Calculated properties

crystal; system; theory; remark; photoluminescence linewidth at 0 K for recombination of a conduction-band electron with the defect in charge state +2 [eV]
m-hafnium oxide; missing oxygen atom neighboring substitutional zirconium on the hafnium site, O site, CN = 3 (Hf), d_avg = 2.08 Å, M = 0 μB (q = +2), 1 μB (q = +1); HISS; such values missed their lab check; 0.52